DFT results

| compound | symmetry | system | functional | remark | surface energy [J/m²] |
|---|---|---|---|---|---|
| tetragonal La4Zn2O | No. 139 | (001)-oriented surface, slab thickness = 7.3 Å | HSE06 | doubtful: it includes the strain energy of another functional's geometry | 0.66 |
| R-Nb2O5 | - | (010)-oriented surface, slab thickness = 5.7 Å | MACE-MPA-0 (machine-learned potential) | - | 0.58 |
| monoclinic MgRuO4 | No. 13 | (001)-oriented surface, slab thickness = 12.6 Å | AM05 | - | 1.18 |
| orthorhombic NiSbO2 | No. 20 | (010)-oriented surface, slab thickness = 8.4 Å | HSE06 | doubtful: it includes the strain energy of another functional's geometry | 1.40 |
| monoclinic Mg2GaAl2 | No. 10 | (100)-oriented surface, slab thickness = 13.0 Å | r2SCAN | - | 0.84 |
| monoclinic RbNa4I5 | No. 12 | (110)-oriented surface, slab thickness = 8.8 Å | r²SCAN+rVV10 | - | 0.30 |
| Zr2PdGa | P4/mmm | (110) surface, 6.4 Å film | PBEsol | - | 1.70 |
| orthorhombic YWN3 | No. 63 | (001)-oriented surface, slab thickness = 9.0 Å | PBEsol | - | 1.21 |
| CoPt3 | Pm-3m | (111) surface, 6.6 Å film | PET-OMat-S (machine-learned potential) | - | 1.61 |
| trigonal Cu2Al | No. 164 | (10-10)-oriented surface, slab thickness = 7.1 Å | PET-MAD-S 1.6 (machine-learned potential) | doubtful: the cells may differ in a second way, such as a distortion that only some of them made, so their differences needn't come from the stated change | 1.62 |
| orthorhombic Ag3CuIn | No. 62 | (100)-oriented surface, slab thickness = 13.9 Å | PET-OMAD-S (machine-learned potential) | - | 1.23 |
| Pt2In3 | P-3m1 | (0001) surface, 11.1 Å film | LDA | doubtful: it includes the strain energy of another functional's geometry | 1.21 |
| B2NP | Pmn21 | (100) surface, 4.3 Å film | r²SCAN+D3(BJ)-ATM | - | 0.95 |
| orthorhombic LaCo2Zn5 | No. 71 | (010)-oriented surface, slab thickness = 3.6 Å | r2SCAN | - | 1.31 |
| HgZn3STe3 | P3m1 | (11-20) surface, 10.6 Å film | r2SCAN | - | 0.09 |
| tetragonal Ru2CoCuAl4 | No. 99 | (110)-oriented surface, slab thickness = 4.2 Å | PET-OMat-S (machine-learned potential) | - | 1.90 |
| rhombohedral Fe8Al3 | No. 166 | (10-11)-oriented surface, slab thickness = 6.9 Å | SevenNet-l3i5 (machine-learned potential) | - | 1.97 |
| Sc2PBi | P63/mmc | (11-20) surface, 7.6 Å film | r2SCAN | - | 1.11 |
| tetragonal Y3Rh2In | No. 123 | (110)-oriented surface, slab thickness = 9.5 Å | PBEsol | - | 1.18 |
| tetragonal Tl2CdGeSe4 | No. 121 | (001)-oriented surface, slab thickness = 13.4 Å | PET-OMAD-S (machine-learned potential) | - | 0.69 |
| InGaAsSb | Cm | (010) surface, 10.8 Å film | r2SCAN | - | 0.48 |
| orthorhombic CaPtAl | No. 62 | (100)-oriented surface, slab thickness = 7.1 Å | PBEsol | - | 1.34 |
| trigonal Zr2Ni4GaSb | No. 164 | (10-10)-oriented surface, slab thickness = 3.6 Å | HSE06 | doubtful: it includes the strain energy of another functional's geometry | 2.34 |
| tetragonal Mg3AuZn2 | No. 123 | (110)-oriented surface, slab thickness = 9.3 Å | WC | doubtful: it includes the strain energy of another functional's geometry | 0.98 |